Within BLYP, hexagonal MgB2 is found to have a calculated Eg of 0.00 eV. Experiment gives it a band gap of 0 eV (a metal, no gap).
The (100) surface of ordered Hf0.5Zr0.5Zn2 (space group Immm) (8.5 Å thick layer) was studied in r2SCAN, where its surface formation energy equals 1.87 J m-2.
Within DSH, neutral interstitial rubidium in Rb3PoH (space group R-3m) (periodic cell with 35 atoms) is found to have a calculated largest spacing between adjacent energy levels near the Fermi level of 2.664 eV and a max. atomic spin moment ms of 0.072 Bohr magnetons.
Within LDA, the (100) surface of CaNi3Sb2 (space group C2/m) (14.2 Å thick layer) (remark: doubtful: it includes the strain energy of another functional's geometry) is found to have a surface formation energy of 1.30 J m-2.